Calculated properties

We ran G0W0 with spin-orbit coupling on ZnTiN₂ (zinc titanium nitride) (P4̄m2, no. 115) and found that its calculated energy band gap is 2.65 eV.
We ran r2SCAN+rVV10 on a (111̄)-oriented surface of silver magnesium cadmium telluride Ag₂Mg₂CdTe₄ (C2/m, no. 12) and found that its γ_surf is 0.44 J m-2.
We ran r2SCAN+U on the silver copper tantalum oxide AgCu₄Ta₃O₁₂ (P1̄, no. 2) and found that its largest local moment is 0.75 Bohr magnetons, its μ0M is 0.00 T and its energy change from FM to the most stable non-FM ordering is -4 meV per magnetic atom.
We ran r²SCAN on the manganese iron germanide Mn₃Fe₃Ge₂ (P6̄m2, no. 187) and found that its calculated density is 7.60 g cm⁻³, its decomposition energy (negative if stable) is 99 meV atom⁻¹, its cohesive energy (E_coh) is 3.96 eV/atom and its Fermi-level density of states is 0.56 per eV per atom.
When Cs₂PbCdBr₃Cl₃ (R3, no. 146) is calculated with a fit to the RPA's screening (on r2SCAN's bands), the inverse screening length μ is 1.17 Å⁻¹.
When the nickel vanadium oxide Ni₄VO₅ (I4/m, no. 87) is calculated with r2SCAN+U, the average volume per atom is 9.4 Å³/atom.
When the lutetium zinc sulfide Lu₂ZnS₄ (P3̄m1, no. 164) is calculated with r2SCAN+rVV10, the calculated energy band gap is 1.25 eV. When Lu2ZnS4 (olivine type, Pnma) is measured, the band gap is 3.7 eV.
When HgGa2Se2 (P-6m2) is calculated with HSE06, the calculated minimum direct band gap is 2.00 eV and the calculated Eg (with SOC) is 1.83 eV.
When WB₂P₄ (P6₃/mmc, no. 194) is calculated with HSE06, the average volume per atom is 13.5 Å³/atom.
We ran r2SCAN+rVV10 on a (215)-oriented surface of lanthanum aluminum oxide La₃Al₂O₇ (I4/mmm, no. 139) and found that its γ_surf is 1.57 J m-2.
We ran r2SCAN+U on VO₂F (vanadium dioxyfluoride) (Pbam, no. 55) and found that its bulk modulus K is 25 GPa.
When SrCu4Zn2 (Pnma) is calculated with a learned potential, at 300 K with vibrations, on a structure that the potential relaxed and DFT didn't, the MLIP atomic volume at room temperature with phonon contributions is 16.29 Å³/atom.
We ran r2SCAN, from the optical spectrum on Tb5P2S3 (Immm) and found that its ωp,intra is 5.35 eV.
We ran r²SCAN on a (101̄3)-oriented surface of copper tin antimonide Cu₃Sn₂Sb (P6₃/mmc, no. 194) and found that its γ_surf is 0.76 J m-2.
We ran BSE on r2SCAN on Ag₃NOF₈ (P4/n, no. 85) and found that its O K-edge linear dichroism is 14.08 Mb and its Bethe-Salpeter exciton binding energy Eb of the first O 1s absorption peak is 3.6 eV.
We ran r2SCAN+U on the barium copper oxide BaCu₁₄O₈ (P3₁21, no. 152) (temperature: 300) and found that its r²SCAN+U Boltzmann transport lattice thermal conductivity κ_lat along [001] at room temperature is 0.80 W/mK.
We ran B3LYP on Li2Ti3Pd2AgInAl2 (Imm2) and found that its calculated minimum direct band gap is 1.20 eV, its calculated Eg (with SOC) is 1.17 eV, its calculated density is 5.93 g cm⁻³ and its decomposition energy (negative if stable) is 78 meV atom⁻¹.
When Ac₄OsCI₂ (P3̄m1, no. 164) is calculated with r²SCAN, the net spin moment is 0.00 μB per atom.
We ran Boltzmann equation in r2SCAN+U on the cesium copper oxide CsCuO (Cmcm, no. 63) (temperature: 300) and found that its average lattice thermal conductivity at room temperature (r2SCAN+U) is 1.32 W/mK, its smallest principal value of the lattice thermal conductivity tensor at room temperature from the Boltzmann transport equation with r²SCAN+U is 0.73 W/mK, its κ_lat anisotropy ratio (max/min) at room temperature from BTE calculations using r2SCAN with a Hubbard U correction is 2.99, its mean fractional linewidth ⟨Γ/ω⟩ at room temperature from the r2SCAN+U phonon Boltzmann equation is 5.90 % and its coherence fraction κC/κL at room temperature (r2SCAN+U, BTE) is 9.00 %.
We ran r²SCAN on the tantalum nickel telluride TaNi₂Te₂ (P3̄m1, no. 164) (remark: the magnetic order is undecided) and found that its largest local moment is 0.20 Bohr magnetons, its μ0M is 0.00 T, its magnitude of the spin polarisation P at the Fermi energy is 0.00 % and its energy change from FM to the most stable non-FM ordering is -1 meV per magnetic atom.
When intermetallic Co₃Pt (Pmmn, no. 59) is calculated with phonons alone in PBEsol, with the spins held in order, at 300 K, the electron-phonon resistivity ρe-ph at room temperature is 3.92 μΩ·cm and the electronic mean free path ℓ (300 K, phonon scattering only) is 42.6 nm.
When 4H-zinc sulfide (temperature: 300) is calculated with Boltzmann equation in the hybrid HSE06, the HSE06 lattice thermal conductivity κ_lat at room temperature, averaged over x, y and z is 30.5 W/mK, the lowest principal lattice thermal conductivity (LTC) at room temperature from an HSE06 phonon BTE calculation is 29.67 W/mK, the κph anisotropy ratio (max/min, 300 K, HSE06-BTE) is 1.04, the mean ratio of phonon linewidth to phonon frequency at room temperature from the Boltzmann equation with HSE06 force constants is 1.91 % and the relative coherence contribution to the lattice thermal conductivity at room temperature (BTE, HSE06) is 0.56 %. As measured, ZnS (zincblende, F-43m) has a thermal conductivity of 0.264 W/(cm K) (273 K).
When Sr2CaHgHf2ZrTiO12 (P1) (temperature: 300) is calculated with HSE06, the κL along the highest-κL direction (HSE06, 300 K) is 1.69 W/mK, the κL,avg (300 K, isotopically pure, BTE, HSE06) is 1.51 W/mK, the relative weight of the four-phonon channel in the scattering of phonons that carry heat, from HSE06-based Boltzmann transport at room temperature is 16.1 %, the MFP below which phonons contribute 50% of κ_lat at room temperature (HSE06, BTE) is 5.6 nm, the lattice thermal conductivity along the a axis at room temperature from the Boltzmann transport equation with HSE06 is 1.40 W/mK and the HSE06-BTE κl ∥ b at room temperature is 1.44 W/mK.
We ran r2SCAN+U on CaCo5O10 (Cc) and found that its net spin moment is 0.00 μB per atom.